Computed values

According to DFT-PBEsol, an isolated sheet of Ga4In2S3Te3 (remark: doubtful) has an ionization energy of 5.50 eV.

At the DFT-r2SCAN level, In3GeO6 (Cmc21) shows a lattice constant a of 8.676 Å, a lattice constant b of 10.66 Å and a lattice constant c of 5.595 Å.